DFT results

According to r²SCAN on HSE06 geometries, the Zr–vacancy complex ($\mathrm{Zr_{Hf}}$–$\mathrm{V_{O}}$) in m-hafnium dioxide (charge +1, spin 1/2, on the O site with 3 Hf at a mean 2.08 Å, about C1 symmetry, nucleus: O with 3 Hf at 2.06 to 2.10 Å, 3.62 Å from the atom with the most spin) has a C$_{Q}$(¹⁷O) of 0.79 MHz and a N↑ − N↓ in the atom's Voronoi cell of 0.042 electrons.